Computed values

polar orthorhombic (Pca21) HfO$_{2}$ with Sr on 3.12% of the cation sites and compensating vacancies on 1.56% of the O sites, (001) film at -1% biaxial strain, one quasi-random Hf31SrO63 cell | r2SCAN+rVV10 | effective coordination number of Sr 6.2 | mean bond length of Sr 2.425 Å | effective coordination number of Hf 6.7 | mean bond length of Hf 2.121 Å | effective coordination number of O 3.4 | mean bond length of O 2.121 Å
Sr-substituted m-phase ZrO$_{2}$ (P21/c) with a Sr cation fraction of 3.12% and a compensating O-vacancy fraction of 1.56%, clamped to the polar phase's (111) plane at +3% biaxial strain, in its own lowest orientation, one quasi-random Zr31SrO63 cell | r2SCAN+rVV10 | effective coordination number of Sr 5.8 | mean bond length of Sr 2.421 Å | effective coordination number of Zr 6.6 | mean bond length of Zr 2.142 Å | effective coordination number of O 3.3 | mean bond length of O 2.142 Å
perovskite SrTiO$_{3}$:Ba (3 Ba_Sr per 4 f.u.), lowest arrangement found, (001) film clamped to the lattice of SrMoO3, space group Pm | r2SCAN+rVV10 (remark: not checked against measurements; for one orientation of the dopants) | effective coordination number of Sr 11.8 | largest displacement of Sr from its ideal site 0.12 Å | mean bond length of Ti 1.955 Å | shortest bond of Ti 1.854 Å | effective coordination number of Ti 5.4 | largest displacement of Ti from its ideal site 0.17 Å
polar orthorhombic (Pca21) ZrO2 with Sr on 6.25% of the cation sites and Mo on 6.25% of the cation sites, stress-free, one quasi-random Zr28Sr2Mo2O64 cell | r2SCAN+rVV10 | effective coordination number of Sr 6.9 | mean bond length of Sr 2.398 Å | effective coordination number of Zr 6.5 | mean bond length of Zr 2.142 Å | effective coordination number of Mo 5.6 | mean bond length of Mo 1.938 Å
polar orthorhombic (Pca21) Hf$_{0.5}$Zr$_{0.5}$O$_{2}$ with Sr on 9.38% of the cation sites and compensating vacancies on 4.69% of the O sites, stress-free, one quasi-random Zr15Hf14Sr3O61 cell | r2SCAN+rVV10 | effective coordination number of Sr 6.7 | mean bond length of Sr 2.468 Å | effective coordination number of Hf 6.3 | mean bond length of Hf 2.116 Å | effective coordination number of Zr 6.3 | mean bond length of Zr 2.135 Å
perovskite SrTiO$_{3}$:Ba (1 Ba_Sr per 4 f.u.), (001) film at -1% biaxial strain, space group P4mm | r2SCAN+rVV10 (remark: not checked against measurements; for one orientation of the dopants) | effective coordination number of Sr 11.9 | largest displacement of Sr from its ideal site 0.10 Å | mean bond length of Ti 1.943 Å | shortest bond of Ti 1.853 Å | effective coordination number of Ti 5.8 | largest displacement of Ti from its ideal site 0.13 Å
Ruddlesden-Popper Sr2TiO4 with 2 Ca for Sr in 4 formula units, lowest arrangement found, stress-free, space group Cm | r2SCAN+rVV10 (remark: not checked against measurements; its symmetry isn't settled) | effective coordination number of Sr 8.5 | largest displacement of Sr from its ideal site 0.09 Å | mean bond length of Ti 1.949 Å | shortest bond of Ti 1.929 Å | effective coordination number of Ti 6 | largest displacement of Ti from its ideal site 0.07 Å
Sr-substituted m-phase HfO$_{2}$ (P21/c) with a Sr cation fraction of 6.25% and a compensating O-vacancy fraction of 3.12%, clamped to the polar phase's (111) plane at 0% biaxial strain, in its own lowest orientation, one quasi-random Hf30Sr2O62 cell | r2SCAN+rVV10 (remark: the monoclinic phase is strongly distorted) | effective coordination number of Sr 6.2 | mean bond length of Sr 2.441 Å | effective coordination number of Hf 6.1 | mean bond length of Hf 2.112 Å | effective coordination number of O 3.1 | mean bond length of O 2.119 Å
rutile TiO2 with 2 Sr for Ti and 2 O vacancies in 8 formula units, lowest arrangement found, stress-free, space group P1 | r2SCAN+rVV10 (remark: not checked against measurements; the rutile cell is probably only metastable; the rutile cell is partly reconstructed; functionals give different forms of the rutile cell) | effective coordination number of Sr 6.5 | largest displacement of Sr from its ideal site 0.87 Å | largest displacement of O from its ideal site 1.01 Å
anatase TiO2 with 1 Sr for Ti and 1 O vacancy in 8 formula units, lowest arrangement found, stress-free, space group P1 | r2SCAN+rVV10 (remark: not checked against measurements; the anatase cell is probably only metastable; the anatase cell is partly reconstructed) | effective coordination number of Sr 6.4 | largest displacement of Sr from its ideal site 0.76 Å | largest displacement of O from its ideal site 1.41 Å
Sr-doped antipolar orthorhombic Pbca HfO$_{2}$ with 9.38% Sr on the cation sites and 4.69% charge-compensating O vacancies on the O sites, stress-free, one quasi-random Hf29Sr3O61 cell | r2SCAN+rVV10 | effective coordination number of Sr 6.5 | mean bond length of Sr 2.468 Å | effective coordination number of Hf 6.4 | mean bond length of Hf 2.119 Å | effective coordination number of O 3.2 | mean bond length of O 2.124 Å